DFT results

The reaction NH2* + EtSH → SEt* + NH3 (EtSH = ethanethiol) on amorphous Si3N4 with 4.3×10¹⁴ cm⁻² NH2 and 4.3×10¹⁴ cm⁻² NH (surface cell area 1.16 nm², p = 10 Pa) was studied in transition-state theory on optB88-vdW//r2SCAN+rVV10 (remark: not checked against measurements; its edge-sharing tetrahedra may be unusually reactive; one patch of a glass that a learned potential made; the slab has a lower form), where its Ea for desorption of the gaseous product (Arrhenius, 250 °C) equals 0.42 eV and its log10(k_des/s⁻¹) of the gaseous product at 250 °C equals 10.7.
One impact of a neutral 35 eV Ar atom on bare monoclinic HfO2(-111) (incident along the normal, aimed at a point 0.1 Å from the middle of the widest gap between the top atoms, on a line that passes 0.30 Å from O 2.0 Å below the top and 1.78 Å from Hf 1.5 Å below the top, slab at 0 K) was studied in r2SCAN molecular dynamics (remark: not checked against measurements; one trajectory, not a mean), where its KE of reflected Ar equals 4.29 eV, its percentage of initial kinetic energy retained by the reflected argon equals 12.3 %, its angle of reflection θr of Ar relative to the normal equals 12 ° and its deflection angle of the reflected Ar from its incoming direction equals 168 °.
Within r2SCAN + T-matrix and Boltzmann transport, substitutional scandium (ScSi) in c-silicon (defect charge -1, carrier-phonon scattering not included) (remark: this method missed its lab check on dopants that give free carriers; its structure depends on the supercell's size) is found to have a lattice thermal conductivity (LTC) with 1 × 10^17 defects/cm^3 at T = 300 K of 164 W/m·K, a lattice thermal conductivity κL (300 K, 1e18 defects/cm³) of 157 W/m·K, a lattice thermal conductivity κl (300 K, 1e19 defects/cm³) of 125 W/m·K and a κ_latt(300 K) at a defect concentration of 1×10²⁰ cm⁻³ of 65.1 W/m·K.
CH3CHCHN(CH3)CH3 adsorbed on the Al-terminated θ-CuAl2(001) surface was studied in detailed balance with unit sticking on optB88-vdW//rev-vdW-DF2 (remark: the same calculation in rev-vdW-DF2 missed its lab check on binding energies), where its desorption rate constant at 200 °C, log10(k/s⁻¹) equals 2.1, its desorption rate constant at 300 °C, log10(k/s⁻¹) equals 5.2 and its desorption rate constant at 400 °C, log10(k/s⁻¹) equals 7.2.